First-principles data

compound & symmetry & system & theory & result \\
\hline
KGe6 & Cmcm & - & HISS & density of states within about 0.4 eV of the Fermi level 0.263 states/eV per atom \\
Bi2CF2 & P-3m1 & on the lattice of Y2CF2 & optB88-vdW+U & calculated band gap 0.00 eV \\